DFT results

With r2SCAN+rVV10, we obtain for HgBiAs (P3m1, trigonal) a G-modulus of 14 GPa and an elastic modulus (E) of 36 GPa.

When Ag (Fm-3m) is measured, the shear modulus is 30 GPa (fcc) and the Young's modulus is 82.7 GPa (isotropic). With r2SCAN meta-GGA, we obtain for Ag a G-modulus of 29.3 GPa and an elastic modulus (E) of 80.3 GPa.

With r2SCAN meta-GGA, we obtain for ScTi2N3 (P-3m1, trigonal) a G-modulus of 190.3 GPa and an elastic modulus (E) of 461 GPa.

With r2SCAN+U, we obtain for La3Mo14O30 (P1) a G-modulus of 55 GPa and an elastic modulus (E) of 144 GPa.

With r2SCAN meta-GGA, we obtain for InSbS4 (I-4, tetragonal) a G-modulus of 8 GPa and an elastic modulus (E) of 20 GPa.

With r2SCAN meta-GGA, we obtain for Fe3Co4Si (P4/mmm, tetragonal) a G-modulus of 120 GPa and an elastic modulus (E) of 303 GPa.

Calculations on CsSe4 (P2_1/c, monoclinic) with r2SCAN+rVV10 yield a G-modulus of 9 GPa and an elastic modulus (E) of 23 GPa.

With r2SCAN meta-GGA, we obtain for SrZrN2 (R-3m) a G-modulus of 117 GPa and an elastic modulus (E) of 283 GPa.

With r2SCAN meta-GGA, we obtain for Sc2Zr2Co2In5 (P2/m, monoclinic) a G-modulus of 49 GPa and an elastic modulus (E) of 123 GPa.

Calculations on PbZrO4 (I41/a) with DFT (PBEsol) yield a G-modulus of 41 GPa and an elastic modulus (E) of 113 GPa.

With r2SCAN meta-GGA, we obtain for La2Ni4AlSi3 (P-4m2, tetragonal) a G-modulus of 54 GPa and an elastic modulus (E) of 142 GPa.

With r2SCAN meta-GGA, we obtain for MnFe7 (I4/mmm) a G-modulus of 71 GPa and an elastic modulus (E) of 185 GPa.

Calculations on TlBi2F7 (P2_1/c, monoclinic) with r2SCAN meta-GGA yield a G-modulus of 14 GPa and an elastic modulus (E) of 35 GPa.

With r2SCAN meta-GGA, we obtain for AlAsO4 (I-4, tetragonal) a G-modulus of 19 GPa and an elastic modulus (E) of 45 GPa.

With r2SCAN+rVV10, we obtain for Cd5TeS4 (I-4m2) a G-modulus of 15 GPa and an elastic modulus (E) of 41 GPa.

Calculations on inverse trirutile V2WO6 with r2SCAN meta-GGA yield a G-modulus of 102.5 GPa and an elastic modulus (E) of 267 GPa.